Calculated properties

rev-vdW-DF2 on r2SCAN+rVV10 geometries run on amorphous phase of SiO₂, one H2 molecule (remark: not checked against measurements; a learned potential made the glass; in some cells one of the path's saddles is unconfirmed, so the barrier may be too low) finished: median permeation barrier over 5 cells (highest point on the lowest-barrier path through the glass, relative to the free gas) = 0.32 eV, median Ea for diffusion (highest transition state on the easiest route through the glass vs. the most stable site, n = 5 cells) = 0.45 eV
r2SCAN on r2SCAN+rVV10 geometries run on hydrogen-free a-SiOC containing 9 at.% carbon (Si₄₂C₁₀O₆₄ cell), one H2 molecule, in the ring of 12 Si, 1 C and 11 O forming one cell's limiting constriction, whose centre lies 2.84 Å from the nearest atom of the undistorted network, shortest contact 2.49 Å for H···O (remark: not checked against measurements; the glass is a bond-switching model) finished: permeation activation energy EP (maximum along the most favorable pathway through the glass, measured from the free gas) = 0.01 eV, overall diffusion barrier along the optimal minimum-energy path (MEP) through the glass, referenced to the lowest-energy site = 0.05 eV
r2SCAN+rVV10 run on amorphous carbon-doped silicon oxide (SiCOH) with a methyl/Si molar ratio of one third (represented by Si₃₀C₁₀O₅₅H₃₀), one Cl2 molecule, one amorphous cell, at the diffusion path's bottleneck, nearest atom 1.67 Å from its center in the gas-free matrix, minimum penetrant–matrix distance Cl–H 2.56 Å (remark: not checked against measurements; the glass is a bond-switching model; the top is approximate, as no saddle converged) finished: permeation activation energy EP (maximum along the most favorable pathway through the glass, measured from the free gas) = -0.10 eV, overall diffusion barrier along the optimal minimum-energy path (MEP) through the glass, referenced to the lowest-energy site = 0.41 eV, change in the permeation barrier due to zero-point motion = 0.02 eV
r2SCAN on r2SCAN+rVV10 geometries run on hydrogen-containing amorphous carbon (36 at.% H, cell formula C₉₆H₅₄), one CO molecule, one amorphous cell, at the diffusion path's bottleneck, nearest atom 1.78 Å from its center in the gas-free matrix, minimum penetrant–matrix distance C–H 1.85 Å (remark: not checked against measurements; the glass is a bond-switching model; for the intact gas, which may also react with the glass; a lower path may be missing) finished: permeation activation energy EP (maximum along the most favorable pathway through the glass, measured from the free gas) = 1.31 eV, overall diffusion barrier along the optimal minimum-energy path (MEP) through the glass, referenced to the lowest-energy site = 1.42 eV
r2SCAN on r2SCAN+rVV10 geometries run on organosilicate glass (SiCOH) with two methyl groups to three Si (modelled as Si27C18O45H54), one N2 molecule, at one cell's bottleneck, centred 2.03 Å from the nearest atom of the undisturbed glass, closest contact N to H 2.57 Å (remark: not checked against measurements; the glass is a bond-switching model; what the saddle joins is unconfirmed; one of the path's saddles is unconfirmed, so the barrier may be too low; the top is approximate, as no saddle converged) finished: permeation activation energy EP (maximum along the most favorable pathway through the glass, measured from the free gas) = 0.21 eV, overall diffusion barrier along the optimal minimum-energy path (MEP) through the glass, referenced to the lowest-energy site = 0.26 eV
PBE0-D3(BJ) on r2SCAN+rVV10 geometries run on amorphous phosphosilicate with a 1:8 phosphorus-to-silicon atom ratio (represented by Si₃₂P₄O₇₄), one He atom, in the ring of 9 Si, 1 P and 10 O forming one cell's limiting constriction, whose centre lies 2.21 Å from the nearest atom of the undistorted network, shortest contact 2.41 Å for He···O (remark: not checked against measurements; the glass is a bond-switching model) finished: permeation activation energy EP (maximum along the most favorable pathway through the glass, measured from the free gas) = 0.18 eV, overall diffusion barrier along the optimal minimum-energy path (MEP) through the glass, referenced to the lowest-energy site = 0.23 eV
r2SCAN+rVV10 run on amorphous HfSiO4, one Ar atom, at one cell's bottleneck, in a ring of 2 Hf, 6 Si and 8 O atoms, centred 1.48 Å from the nearest atom of the undisturbed glass, closest contact Ar to O 2.48 Å (remark: not checked against measurements; a learned potential made the glass; bonds of the glass change) finished: permeation activation energy EP (maximum along the most favorable pathway through the glass, measured from the free gas) = 1.35 eV, overall diffusion barrier along the optimal minimum-energy path (MEP) through the glass, referenced to the lowest-energy site = 1.67 eV, change in the permeation barrier due to zero-point motion = 0.03 eV
rev-vdW-DF2 on r2SCAN+rVV10 geometries run on non-crystalline SiOCN with 11 atom % H (represented by Si₄₀O₄₀N₁₈C₁₀H₁₄), one H2O molecule, in the ring of 7 Si, 2 N and 5 O forming one cell's limiting constriction, whose centre lies 1.33 Å from the nearest atom of the undistorted network, shortest contact 1.40 Å for H···O (remark: not checked against measurements; the glass is a bond-switching model; for the intact gas, which may also react with the glass) finished: permeation activation energy EP (maximum along the most favorable pathway through the glass, measured from the free gas) = 0.71 eV, overall diffusion barrier along the optimal minimum-energy path (MEP) through the glass, referenced to the lowest-energy site = 1.31 eV
PBE0-D3(BJ) on r2SCAN+rVV10 geometries run on OSG (SiCOH) with one methyl group per Si atom (modeled as Si₂₂C₂₂O₃₃H₆₆), one NH3 molecule, bottleneck geometry for a single cell: centre to nearest atom of the empty glass 1.79 Å, shortest guest–glass separation H···H 2.21 Å (remark: not checked against measurements; the glass is a bond-switching model; what the saddle joins is unconfirmed; the barrier is only a lower bound for its path; a lower path may be missing) finished: permeation activation energy EP (maximum along the most favorable pathway through the glass, measured from the free gas) = 0.03 eV, overall diffusion barrier along the optimal minimum-energy path (MEP) through the glass, referenced to the lowest-energy site = 0.48 eV
rev-vdW-DF2 on r2SCAN+rVV10 geometries run on amorphous phase of Si₄O₅N₂, one He atom, in the ring of 6 Si, 3 N and 3 O forming one cell's limiting constriction, whose centre lies 2.04 Å from the nearest atom of the undistorted network, shortest contact 2.27 Å for He···O (remark: not checked against measurements; a learned potential made the glass) finished: permeation activation energy EP (maximum along the most favorable pathway through the glass, measured from the free gas) = 0.41 eV, overall diffusion barrier along the optimal minimum-energy path (MEP) through the glass, referenced to the lowest-energy site = 0.47 eV
PBE0-D3(BJ) on r2SCAN+rVV10 geometries run on F-doped silicon oxide (SiOF) with 7 at.% F (amorphous Si₃₆F₈O₆₈ model), one H2O molecule, in the ring of 8 Si and 8 O forming one cell's limiting constriction, whose centre lies 2.32 Å from the nearest atom of the undistorted network, shortest contact 1.85 Å for H···O (remark: not checked against measurements; the glass is a bond-switching model) finished: permeation activation energy EP (maximum along the most favorable pathway through the glass, measured from the free gas) = -0.05 eV, overall diffusion barrier along the optimal minimum-energy path (MEP) through the glass, referenced to the lowest-energy site = 0.39 eV
r2SCAN on r2SCAN+rVV10 geometries run on a-SiCN:H with 21 at.% H (modeled as Si₄₆N₃₂C₂₆H₂₈), one Kr atom, site: bottleneck of one cell, ring atoms: 6 Si, 3 C, 3 N, center to nearest atom of undisturbed glass: 1.18 Å, closest contact: Kr–H 2.02 Å (remark: not checked against measurements; the glass is a bond-switching model) finished: permeation activation energy EP (maximum along the most favorable pathway through the glass, measured from the free gas) = 6.21 eV, overall diffusion barrier along the optimal minimum-energy path (MEP) through the glass, referenced to the lowest-energy site = 6.02 eV
r2SCAN+rVV10 run on amorphous SiO2 with one OH group to six Si (modelled as Si36O75H6), one Ne atom, at one cell's bottleneck, in a ring of 7 Si and 7 O atoms, centred 2.1 Å from the nearest atom of the undisturbed glass, closest contact Ne to O 2.34 Å (remark: not checked against measurements; the glass is a bond-switching model) finished: permeation activation energy EP (maximum along the most favorable pathway through the glass, measured from the free gas) = 0.42 eV, overall diffusion barrier along the optimal minimum-energy path (MEP) through the glass, referenced to the lowest-energy site = 0.58 eV, change in the permeation barrier due to zero-point motion = 0.03 eV
r2SCAN+rVV10 run on amorphous Ta2O5, one N2 molecule, at one cell's bottleneck, in a ring of 6 Ta and 6 O atoms, centred 1.48 Å from the nearest atom of the undisturbed glass, closest contact N to O 2.38 Å (remark: not checked against measurements; a learned potential made the glass; bonds of the glass change; a lower path may be missing) finished: permeation activation energy EP (maximum along the most favorable pathway through the glass, measured from the free gas) = 2.58 eV, overall diffusion barrier along the optimal minimum-energy path (MEP) through the glass, referenced to the lowest-energy site = 2.47 eV, change in the permeation barrier due to zero-point motion = 0.07 eV
r2SCAN on r2SCAN+rVV10 geometries run on hybrid organosilica glass (SiCOH) with CH₂ substituted for one in four bridging oxygens (simulation cell Si₃₂C₁₆O₄₈H₃₂), one Kr atom, site: bottleneck of one cell, ring atoms: 8 Si, 3 C, 5 O, center to nearest atom of undisturbed glass: 1.83 Å, closest contact: Kr–H 2.37 Å (remark: not checked against measurements; the glass is a bond-switching model) finished: permeation activation energy EP (maximum along the most favorable pathway through the glass, measured from the free gas) = 1.15 eV, overall diffusion barrier along the optimal minimum-energy path (MEP) through the glass, referenced to the lowest-energy site = 1.22 eV
PBE0-D3(BJ) on r2SCAN+rVV10 geometries run on amorphous phase of TiO₂, one Ne atom, in the ring of 5 Ti and 5 O forming one cell's limiting constriction, whose centre lies 1.79 Å from the nearest atom of the undistorted network, shortest contact 2.18 Å for Ne···O (remark: not checked against measurements; a learned potential made the glass) finished: permeation activation energy EP (maximum along the most favorable pathway through the glass, measured from the free gas) = 2.09 eV, overall diffusion barrier along the optimal minimum-energy path (MEP) through the glass, referenced to the lowest-energy site = 1.73 eV